First-principles data

- MoTeO5 (space group Ima2): r2SCAN+rVV10 average volume per atom 15.4 Å3/atom
- NaScS2 (space group R-3m): r²SCAN average volume per atom 20.1 Å3/atom
- YOsH6 (space group I-4m2): r²SCAN average volume per atom 10.4 Å3/atom
- trigonal CdTl2Se2 (space group P-3m1): r2SCAN+rVV10 average volume per atom 28.1 Å3/atom
- Sr2Hf(CN2)4 (space group C2/m): r²SCAN average volume per atom 16.4 Å3/atom
- Sr3Pd2O5 (space group Immm): r2SCAN+rVV10 average volume per atom 14.5 Å3/atom
- tetragonal Tl6Hg2Ba (space group P4/mmm): r2SCAN+rVV10 average volume per atom 29.9 Å3/atom
- orthorhombic Ga3SbSe2Br2 (space group Imm2): HSE06+D3 average volume per atom 27.9 Å3/atom